Within r²SCAN+rVV10, C4H3KO4 (Pbcm) is found to have a ρ_calc of 1.90 g/cc.
Within r²SCAN, MnCo4Ga3 (Pmmm) is found to have a bulk modulus B of 169 GPa.
monazite LaCrO4 was studied in r²SCAN+U, where its net magnetization equals 0.2 μB/atom.
Within r²SCAN + SOC, RbGaO2 (I-42d) is found to have an energy separation of the spin-split valence bands of 3 meV and a CB spin splitting of 0.00 meV.
La2Rh3Au (R-3m) was studied in r²SCAN, where its DOS at EF equals 0.65 per eV per atom.
RbUOBr4 (C2/m) was studied in r²SCAN+rVV10, where its me* at 14° from [101] equals 14 m_0, its me* along b equals 14 m_0 and its me* at 15° from [10−1] equals 31 m_0.
Within r²SCAN, La7VO7Se5 (Cmcm) is found to have an electron effective mass along [100] of 8.2 m_0 and a me* along b of 11 m_0.
Tl3Re2NBr10 (I4/mmm) was studied in r²SCAN+rVV10, where its avg. Bader charge (Tl) equals 0.75 e, its avg. Bader charge (Re) equals 1.74 e, its avg. Bader charge (N) equals -0.90 e and its avg. Bader charge (Br) equals -0.48 e.